Calculated properties

We ran r²SCAN on Sn₃Ag₁₂Sb (Pmm2, orthorhombic) (-4.5% strain along [100], no Poisson relaxation) and found that its calculated band gap is 0.0 eV.
When Ge2Sc2S5 (P-3m1) (on the lattice of Ge2Ga2S5) is calculated with HSE, the calculated band gap is 1.1 eV.
We ran GGA-PBEsol on ordered In₀.₇₅Al₀.₂₅As₀.₇₅Sb₀.₂₅ (R3m, rhombohedral) and found that its calculated band gap is 0.0 eV.
We ran GW (G0W0 from PBEsol) on Si₂N₂O (Cmc2₁, orthorhombic) (+1.2% equibiaxial strain in (001)) and found that its calculated band gap is 6.9 eV.
We ran DFT-LDA on Ba2ZrHfO6 (P4/mmm) (at 10 GPa) and found that its calculated band gap is 3.3 eV.
We ran r²SCAN on Zr3MoN4 (Cmmm) (+1.5% uniaxial strain along [010], other dimensions held) and found that its calculated band gap is 0.0 eV.
We ran DFT-LDA on tetragonal perovskite ZrSrO₃ and found that its calculated band gap is 3.7 eV.
We ran GGA-PBEsol on a sheet of NbReS4 (+1.6% biaxial strain in its plane) and found that its calculated band gap is 0.9 eV.
When ordered Hf₀.₅Zr₀.₅O₂ (P4̄m2, tetragonal) (under 8 GPa) is calculated with HSE06@PBE, the calculated band gap is 6.2 eV.
When ScVAs2 (R-3m) (-0.8% biaxial strain in the (0001) plane) is calculated with GGA-PBE, the calculated band gap is 0.0 eV.
We ran PBE0@PBE on LuRbAsI (R3m, rhombohedral) (under 1 GPa) and found that its calculated band gap is 3.3 eV.
When Zr₂LaNaO₆ (P4/mmm, tetragonal) is calculated with GGA-PBEsol, the calculated band gap is 3.1 eV.
We ran WC on geikielite (MgTiO3) (R-3) (at 9 GPa) and found that its calculated band gap is 3.7 eV. As measured, MgTiO3 (geikielite, R-3) at ambient pressure has a band gap of 3.7 eV.
We ran GW (G0W0 from PBEsol) on PtZrSi (F4̄3m, cubic) and found that its calculated band gap is 1.7 eV.
When cubic Laves phase Al₂Lu (+1.5% equibiaxial strain in (001)) is calculated with revPBE, the calculated band gap is 0.0 eV. When unstrained Al2Lu (C15 (Cu2Mg type), Fd-3m) is measured, the band gap is 0 eV (a metal, no gap).
When In₃As₂Sb (P3m1, trigonal) is calculated with rSCAN, the calculated band gap is 0.0 eV.